Simulation summary

r2SCAN meta-GGA run on cubic PbSe2 (Pa-3), (110) surface, 5.1 Å film finished: ionization potential = 4.9 eV
HSE12 run on trigonal Rb3HCl2 (P-3m1), (10-10) surface, 11.7 Å film finished: calculated energy gap = 3.6 eV
PET-OMat-S (machine-learned potential) run on cubic InNiGe (F-43m), (110) surface, 6.3 Å film finished: surface energy per unit area = 0.8 J/m2
mBEEF run on tetragonal La2Pd4AgGa3 (P-4m2) (remark: doubtful: the k-mesh, or the interpolation on it, may be too coarse) finished: DOS near E_F (about ±0.4 eV) = 0.539 states/eV per atom
HSE06 hybrid DFT run on rhombohedral Ba3Ca3AsP5 (R3) finished: ρ_calc = 3.589 g/cc, ⟨d_NN⟩ = 2.717 Å, unit-cell parameter a = 8.097 Å, lattice parameter c = 18.63 Å, mean shortest distance from As to any other atom = 2.406 Å, mean shortest distance from P to any other atom = 2.316 Å
r2SCAN meta-GGA run on tetragonal Ca5Ge3 (I4/mcm), neutral Ca vacancy (V_{Ca}) (5-fold site), 32-atom cell finished: average outward relaxation of the first-neighbor shell around the defect = 0.123 Å, maximum atomic displacement in the host lattice = 0.553 Å
GGA-PBEsol run on tetragonal CaAuBi2 (P4/nmm), neutral Au vacancy (V_{Au}), 32-atom cell finished: DOS near E_F (about ±0.4 eV) = 0.534 states/eV per atom
revTPSS run on rhombohedral K2SrCr2O8 (R-3m) (remark: doubtful: it includes the strain energy of another functional's geometry) finished: E_form = -2.1 eV/atom
DFT-LDA run on triclinic Na2In2AsP (P-1) (remark: doubtful: the gap is so narrow that the bands may be inverted) finished: m_e* = 0.09 m₀
SevenNet-l3i5 (machine-learned potential) run on trigonal Ba4SrTa4O15 (P-3m1) finished: cell volume per atom = 15 A^3/atom
optB88-vdW run on tetragonal LaRu2SiAs (I4mm) finished: DOS near E_F (about ±0.4 eV) = 0.443 states/eV per atom
PET-OMAD-S (machine-learned potential) run on tetragonal Pt5TlAs (P4/mmm), neutral Pt vacancy (V_{Pt}) (12-fold site), 28-atom cell, from the pure elements finished: E_form = 0.5 eV
r2SCAN meta-GGA run on tetragonal Sr8Ag (I4/mmm), (100) surface, 20.5 Å film finished: surface energy per unit area = 0.3 J/m2
r2SCAN meta-GGA run on orthorhombic CuPbAsS3 (Pmn2_1), Cl-for-S substitution (Cl_{S}) (site 3 of 4), 1 in 12 finished: total spin magnetic moment of the cell = 1 Bohr magnetons, largest local magnetic moment (spin contribution) = 0.310 Bohr magnetons
r2SCAN meta-GGA run on tetragonal Ca4Mg4Si3Ge (I4mm) (remark: doubtful: the gap is so narrow that the bands may be inverted) finished: m_e* = 0.26 m₀
GGA-PBEsol run on hexagonal NbAu2 (P6/mmm), (11-20) surface, 11.6 Å film finished: surface energy per unit area = 2.1 J/m2
PBEsol+DMFT run on Mn2ZrSe4 (P-1) finished: largest local d moment surviving at long times in the paramagnet = 4.442 Bohr magnetons, maximum instantaneous local moment of a d shell = 4.490 Bohr magnetons
HSE06 hybrid DFT run on rhombohedral NaBe4As3 (R-3m) finished: calculated maximum gap around the Fermi energy = 1.204 eV, calculated E_LUMO − E_HOMO = 1.204 eV
HSE06+D3 run on triclinic ScSe2 (P-1) finished: calculated lowest direct band-gap energy E_dir = 2.442 eV, hole conductivity effective mass (directional harmonic mean) = 0.428 m₀
r2SCAN meta-GGA run on Nb4NiInC2 (P-6m2), neutral Nb interstitial, 32-atom cell, from the pure elements finished: E_form = 7.5 eV
SevenNet-0 (machine-learned potential) run on half-Heusler TaCoSn (F-43m), Al-for-Sn substitution (Al_{Sn}), 1 in 8 finished: ΔE_sub = -0.3 eV
HSE06 hybrid DFT run on orthorhombic Ca2CdSbBi (Cmc2_1), (100) surface, 7.0 Å film finished: calculated energy gap = 0.5 eV
HSE06 hybrid DFT run on MgCd4Te5 (R3m), (11-20) surface, 4.6 Å film finished: ⟨d_NN⟩ = 2.750 Å, separation of the film's two opposite outermost atomic planes = 2.813 Å, separation of the closest pair of atoms = 2.717 Å
HSEsol run on tetragonal Mo2IrNiGe2 (P-4m2), (001) surface, 18.9 Å film (remark: doubtful: it includes the strain energy of another functional's geometry) finished: surface energy per unit area = 1.6 J/m2